{"compound": "Al2O3 on In0.5Ga0.5As(110)", "system": "model's 3 Al atoms bonded to four O and one As in the amorphous Al2O3 in a stack", "method": "PBEsol on HSE06 geometries", "remark": "atoms' shifts narrowly missed their lab check; one small model of the interface; the alloy is an ordered stand-in; the frozen core made Al's shifts 12% off in test molecules", "average initial-state Al 2p core-level shift relative to the mean binding energy inside the amorphous Al2O3 [eV]": 0.18, "minimum Al 2p binding-energy shift in the initial-state approximation, referenced to the mean line inside the amorphous Al2O3 layer [eV]": 0.06, "highest Al 2p core-level BE shift excluding final-state effects, referenced to the mean line inside the amorphous Al2O3 [eV]": 0.40}
{"compound": "Al2O3 on arsenic-terminated (001) GaAs", "system": "model's 18 Al atoms bonded to five O in the amorphous Al2O3 in a stack", "method": "PBEsol on HSE06 geometries", "remark": "atoms' shifts narrowly missed their lab check; one small model of the interface; the frozen core made Al's shifts 12% off in test molecules", "average initial-state Al 2p core-level shift relative to the mean binding energy inside the amorphous Al2O3 [eV]": 0.12, "minimum Al 2p binding-energy shift in the initial-state approximation, referenced to the mean line inside the amorphous Al2O3 layer [eV]": -0.19, "highest Al 2p core-level BE shift excluding final-state effects, referenced to the mean line inside the amorphous Al2O3 [eV]": 0.56}
{"compound": "amorphous Al2O3 on ZnO(11-20)", "system": "model's 26 Al atoms bonded to four O in the amorphous Al2O3 in a stack", "method": "PBEsol on HSE06 geometries", "remark": "atoms' shifts narrowly missed their lab check; one small model of the interface; the frozen core made Al's shifts 12% off in test molecules", "average initial-state Al 2p core-level shift relative to the mean binding energy inside the amorphous Al2O3 [eV]": -0.02, "minimum Al 2p binding-energy shift in the initial-state approximation, referenced to the mean line inside the amorphous Al2O3 layer [eV]": -0.85, "highest Al 2p core-level BE shift excluding final-state effects, referenced to the mean line inside the amorphous Al2O3 [eV]": 0.60}